Computed values

* bilayer of a-HfO₂ on top of a-In₃GaZn₂O₈, O atom (bonded to 3 Hf at 2.06 to 2.18 Å; 2.5 Å from the defect's centre; 0.8 Å into the amorphous HfO2 from the interface) at N on O's site with added H (charge 0; 0.9 Å into the amorphous In3GaZn2O8 from the interface) in a stack: r²SCAN ΔSCF on HSE06 geometries (remark: atoms' shifts narrowly missed their lab check; one small model of the interface) O 1s binding energy shift relative to the average inside the defect-free amorphous HfO₂ 0.07 eV
* cubic tantalum nitride (TaN) (space group Fm3̄m, no. 225), free-standing (110) slab, 1.87 nm thick,, 12-monolayer film, J ∥ [11̄0], 300 K: r2SCAN (remark: not checked against measurements; magnetic here, unlike the bulk, perhaps spuriously) conductance per unit width in the ballistic limit (Fermi energy shifted by -0.2 eV) 12.3 G₀/nm, conductance per unit width in the ballistic limit (Fermi energy shifted by -0.1 eV) 12.3 G₀/nm, conductance per unit width in the ballistic limit (Fermi energy shifted by +0.1 eV) 12.7 G₀/nm, conductance per unit width in the ballistic limit (Fermi energy shifted by +0.2 eV) 14.1 G₀/nm
* reaction Ru(chd)(CO)3* → Ru(CO)3* + chd* on Ru(10-15) precovered with 5.9 CO per nm², 1.69 nm² cell, chd: 1,3-cyclohexadiene: r²SCAN+rVV10//rev-vdW-DF2 (remark: the same calculation in rev-vdW-DF2 missed its lab check on clean surfaces' barriers; the barrier may be far too high, as the path may not begin at the reactant's lowest pose; any barrier to entering the layer is left out; DFT didn't follow the whole path) transition-state energy referenced to the vapour-phase reactant -3.28 eV
* monolayer of MoS₂ with S replaced by O at 0.7 per nm², recoil ejection of Mo from the surface, outward normal kick, Mo site with 5 Mo-S and 1 Mo-O bonds to the surface, 1.63 Å down from the uppermost atom, 1.40 nm² surface cell at 0 K: HSE06 on r²SCAN geometries (remark: not checked against measurements) unrelaxed binding energy of Mo (cost of removal as a neutral atom, all atoms fixed) 13.95 eV
* reaction Zr(N(CH3)2)(Cp)* → Zr(N(CH3)2)* + (Cp)* on Al-terminated D023-ZrAl3(110): rev-vdW-DF2 (remark: this method missed its lab check) forward activation barrier from the adsorbed reactant 2.26 eV
* amorphous Ga-Zn oxide (Ga:Zn = 2:1), O atom (bonded to 1 Ga and 2 Zn; 3.77 Å from the defect) at interstitial H (charge +1; as a hydroxyl; nearest metals Ga at 2.5 Å, Zn at 2.6 Å, Ga at 3.2 Å, Zn at 3.3 Å and Ga at 3.3 Å): r2SCAN (remark: not checked against measurements; a learned potential made the glass; includes a lasting rearrangement of the glass; without the cell's charged background, about 0.2 eV higher per unit of positive charge; with the core hole its sign may differ) O 1s XPS binding energy shift (initial-state approximation) referenced to the mean of all O sites in the defect-free film 0.13 eV, initial-state chemical shift of the O 1s XPS binding energy from the same atom's defect-free value -0.08 eV
* (101) surface of α-cristobalite SiO₂ with a single-silanol density of 4.9 nm⁻², V atom (in C3H7O2V; bonded to 2 O, and to 2 O of the surface) of the adsorbed product of the step O-VO(OiPr)2* + H → O-VO(OiPr)* + iPrOH (earlier: VO(OiPr)3 binds at O-H and loses OiPr as iPrOH), areal coverage of 0.61 per square nanometer: PBEsol ΔSCF on r²SCAN+rVV10 geometries (remark: its lab check passed, but had no case like this; its calibration, in a metal, may not carry over; the product may have lower forms; about the mean of a spin-split line; less sure for a transition metal in a compound) BE(V 2p3/2) relative to E_vac of the surface prior to adsorption (single-line experimental calibration) 521.04 eV
* free-standing (112̄0) film of 7 cation layers cut from hexagonal (P-3m1) La₂O₃, clean slab, indexed to a 3.9 × 3.9 × 6.1 Å bulk cell: HSE06 on r²SCAN+rVV10 geometries (remark: this method missed its lab check; the k-mesh can miss a band edge) ionisation energy from the bulk band edge (mean of both faces) 4.95 eV
* amorphous Ga-Zn oxide (Ga:Zn = 1:1), O atom (neighbours Ga at 1.81 Å (which has 4 O), Zn at 1.92 Å (4 O), Ga at 1.95 Å (5 O)), defect-free, quenched sample 4: LAK ΔSCF on r²SCAN geometries (remark: not checked against measurements; a learned potential made the glass) ΔEB(O 1s) with respect to the pristine-film O average -0.01 eV
* diamond cubic Si (space group Fd3̄m, no. 227), N–S defect pair (N_Si–S_Si), lowest formation energy configuration for each q: DD-r²SCAN V_rel (q = 0) -22.3 Å³, rate of change of formation energy with (001) in-plane biaxial tensile strain at charge 0 174 meV/%, strain sensitivity of the defect formation energy under [110] uniaxial tensile stress, signed minimum over orientations (q = 0) 9 meV/%, strain sensitivity of the defect formation energy under [110] uniaxial tensile stress, signed maximum over orientations (q = 0) 153 meV/%
* NH₄⁺-assisted cleavage by F⁻ of the Ge–Si bond in a GeH(SiH₃)(OH)-SiH₃ cluster representing SiGe in water, with 3 extra waters treated explicitly, 1 mol L⁻¹ preassembled etchant, direct pathway involving no adduct: ωB97M-V/SMD//B3LYP-D4 (remark: this method missed its lab check; no saddle was found, so a constrained structure stands in for it) electronic energy of TS1 relative to separated reactants, Ge–F forming and Ge–Si breaking 81.3 kJ/mol
* amorphous phase of GeSe, one Ar atom, lowest-energy interstitial site of one cell, centre 2.19 Å from the nearest pristine host atom, shortest contact with the host Ar···Se 3.14 Å, static configuration: r²SCAN+rVV10 (remark: a learned potential made the glass; bonds of the glass change) highest harmonic vibrational wavenumber of the guest in the rigid glass 150 cm⁻¹, 2nd highest harmonic frequency of the guest (host atoms fixed) 100 cm⁻¹, 3rd highest harmonic eigenfrequency of the guest with the glass immobilised 70 cm⁻¹